Simulation summary

KInTe2 (I4/mcm), on the lattice of TlInTe2 / LDA / electron band mass: 0.22 m0
ordered Si0.5Ge0.5 (P-6m2) / HSE06@PBE / calculated minimum direct band gap: 0.827 eV
ordered GeS0.125Se0.875 (Cm), +1.6% biaxial strain in the (001) plane / rev-vdW-DF2 (remark: doubtful) / mh* (harmonic average over directions): 0.431 m0
MgO (P42/mnm) / PBEsol / low-frequency dielectric constant: 5.7; vs measured: MgO (phase not stated): static permittivity = 9.8 (single crystal, 80 K, at 8 GHz)
CdZnTe2 (I-42d) / MACE-MPA-0 (machine-learned potential) / arithmetic mean of the Voigt and Reuss shear moduli: 15.86 GPa / Hill-averaged Young's modulus: 41.98 GPa / elastic modulus C11: 52.48 GPa / elastic modulus C12: 33.94 GPa / elastic modulus C13: 33.57 GPa / elastic modulus C33: 50.00 GPa
InGaAl2O6 (Pm) / HSE06@PBE / calculated minimum direct band gap: 4.223 eV
ordered Ge0.25Si0.75 (P-4m2) / PBE / arithmetic mean of the Voigt and Reuss shear moduli: 59.13 GPa / Hill-averaged Young's modulus: 142.8 GPa / elastic modulus C11: 168.0 GPa / elastic modulus C12: 25.62 GPa / elastic modulus C13: 51.27 GPa
ScInSe2Te, sheet / HSE06 / calculated minimum direct band gap: 2.069 eV
TaNbMo2Ir4Si4 (Pm), -2.4% biaxial strain in the (001) plane / PBEsol / lattice parameter a: 6.154 Å / b-axis length: 3.707 Å / length of lattice vector c: 7.324 Å / crystallographic density Dx: 13.39 g/cm^3 / mean NN distance: 2.439 Å / minimum first-shell coordination distance d_min of Nb: 2.605 Å
Ag2MnV3O10 (Pm) / PBE+U / magnetic moment per atom: 0.25 μB/atom
MnFe2Pd9 (P4/mmm) / LDA (VWN) / magnetic moment per atom: 1.09 μB/atom
YNbO4 (P-4m2) / SCAN / formation energy from the elements: -3.23 eV per atom
ordered Ta0.5Nb0.5Ru3 (P4/mmm), -1.6% biaxial strain in the (001) plane / LDA / average volume per atom: 13.8 Å³/atom
high-temperature clinoenstatite (MgSiO3), +0.75% biaxial strain in the (001) plane / PBE / longest Si bond length in the first coordination shell: 1.682 Å / lattice strain Δd/d0 of the (001) planes: -0.461 %
chalcopyrite ZnSiAs2 (I-42d) / PBEsol+U / electron band mass: 0.34 m0
CoPt3Cu3 (Imm2), +0.75% biaxial strain in the (001) plane / PBEsol / longest Co bond length in the first coordination shell: 2.684 Å / lattice strain Δd/d0 of the (001) planes: -0.841 %